GaAl5SbAs5 (Pmm2), +4.5% shear strain between [100] and [010] by r2SCAN+rVV10 (remark: doubtful) => electron band mass 0.34 m0
Mg8SeTe7 (Fmm2), (100)-plane biaxial strain: +1.5%, cell clamped out of plane by WC => electron band mass 0.17 m0
SrV2O5 (Pmmn) by DFT-PBEsol (remark: doubtful) => electron band mass 1.75 m0
RbF (Fm-3m), same cell size and shape as CsF by AM05 => electron band mass 0.51 m0